Q: What does r2SCAN meta-GGA give for Nb2Ge (I4/mcm)?
A: The states at the Fermi level is 0.62 per eV per atom.

Task: estimate the r2SCAN meta-GGA result for orthorhombic Ir2NiLa2 (Immm, no. 71).
Answer: states at the Fermi level 0.43 per eV per atom